Computed values

DFT-HSE06 gives RuP (Immm) a polycrystalline shear wave velocity of 2.145 km/s and a θD from elastic constants of 306.1 K.
DFT-r2SCAN predicts that MnPd9W2 (No. 123) has a polycrystalline shear wave velocity of 2.569 km/s and a θD from elastic constants of 347.6 K.
DFT-PBEsol predicts that Fe3HfTa2 (No. 123) (on the lattice of NbTa2Fe3) has a polycrystalline shear wave velocity of 2.378 km/s and a θD from elastic constants of 331.1 K.
PET-OMat-S+D3(BJ) (machine-learned potential) predicts that AgIn2LiTe4 (No. 39) has a polycrystalline shear wave velocity of 1.288 km/s and a θD from elastic constants of 135.2 K.
DFT-PBEsol gives NiAs-type TeZr (No. 194) a polycrystalline shear wave velocity of 2.902 km/s and a θD from elastic constants of 336.1 K.
rigid-ion Morse (force field) predicts that BaSr2O3 (C2/m) has a polycrystalline shear wave velocity of 2.577 km/s and a θD from elastic constants of 324.6 K.
PET-OMat-S+D3(BJ) (machine-learned potential) predicts that Ba2CaS4Sr (No. 2) has a polycrystalline shear wave velocity of 2.783 km/s and a θD from elastic constants of 300.3 K.
DFT-r2SCAN predicts that Al3As3Ga4N4 (No. 44) has a polycrystalline shear wave velocity of 3.759 km/s and a θD from elastic constants of 504.2 K.
DFT-r2SCAN predicts that CuP2U (No. 129) has a polycrystalline shear wave velocity of 2.687 km/s and a θD from elastic constants of 345.3 K.
DFT-PBEsol predicts that CrNb2CN2 (I4/mmm) has a polycrystalline shear wave velocity of 4.266 km/s and a θD from elastic constants of 653.1 K.
SevenNet-l3i5 (machine-learned potential) predicts that BiF6In (No. 147) (remark: doubtful: it relaxed to a cell whose proportions differ from the given one's by over 8%) has a polycrystalline shear wave velocity of 1.724 km/s and a θD from elastic constants of 210.2 K.
DFT-PBEsol predicts that RuGaCl6 (R-3) has a polycrystalline shear wave velocity of 2.689 km/s and a θD from elastic constants of 325.7 K.
DFT-PBEsol predicts that W2CoPt2Ni (P4mm) has a polycrystalline shear wave velocity of 2.790 km/s and a θD from elastic constants of 387.7 K.
DFT-PBEsol gives CrV2CN2 (I4/mmm) (remark: not the ground state) a polycrystalline shear wave velocity of 5.000 km/s and a θD from elastic constants of 811.1 K.
DFT-PBEsol predicts that Al4GaN5 (No. 44) has a polycrystalline shear wave velocity of 5.494 km/s and a θD from elastic constants of 825.7 K.
DFT-r2SCAN predicts that Mo4IrCoSi2 (P-4m2) has a polycrystalline shear wave velocity of 2.596 km/s and a θD from elastic constants of 362.2 K.